Calculated properties

Formula  System  Functional  Remark  Equilibrium defect charge state for E_F at the orthorhombic HfO₂ VBM [e]  Thermodynamically stable charge state at E_F = E_CBM of orthorhombic HfO₂ [e]
V_O–NH complex near the o-HfO₂(100)/a-SiO₂ interface  0.7 Å from interface 1, on the orthorhombic HfO₂ side  HISS  one site in one model; shallow levels aren't counted; the passivant doesn't stay bonded at the defect; includes a wider rearrangement of the stack; a more oxidized form may be more stable; its depth differs with its charge  6  0.00